Crystal; System; Functional; Mean surface-adsorbate N-Cu bond length [Å]; Mean Bader charge of the largest adsorbed fragment of a molecule [e]; μ_cell(inhibited) − μ_cell(uninhibited), positive for the positive end outward [e Å]
bare Cu(111); full inhibitor layer of p-toluidine (bound by toluidine → C7H8N* + ½ H2), 1.48 nm² cell, 4.0 molecules per nm²; r2SCAN+rVV10; 2.02; -0.50; 1.31